compound  space group  case  method  result
PtCo$_3$SiS$_2$  R$\bar{3}$m, #166  pressurized to 5 GPa  RPBE  density of electronic states g(E) within roughly 0.2 eV on either side of the Fermi level 0.807 states/eV per atom; spin polarization P close to the Fermi level 13.91 %; largest single-site spin moment (m$_{max}$) 0.592 μ_B
AuSbAsCl  P3m1, #156  -  r2SCAN+rVV10  density of electronic states g(E) within roughly 0.2 eV on either side of the Fermi level 0.370 states/eV per atom